Calculations on WMoRh4 (space group C2/m) with DFT-r2SCAN yield a heat of formation of -0.18 eV atom⁻¹.

Calculations on LaGd2Mg3Pd2Au (space group Amm2) with DFT-r2SCAN yield a heat of formation of -0.66 eV atom⁻¹.

With DFT-r2SCAN, we obtain for CaV3Sb4 (space group Fmmm, orthorhombic) a heat of formation of -0.42 eV atom⁻¹.

With DFT-r2SCAN, we obtain for ScMnPdPt (space group Pmmm, orthorhombic) a heat of formation of -0.90 eV atom⁻¹.